Calculated properties

SnSb2Te4 (R-3m), -0.5% strain applied along the [1-100] axis
functional: r2SCAN+rVV10
average Poisson strain: 0.191 %